Simulation summary

BiLi2NbO6 (R3, #146), -1.5% biaxial strain in the (0001) plane
functional: PET-MAD-S 1.6+D3(BJ) (machine-learned potential)
volume per atom: 11.2 Å3/atom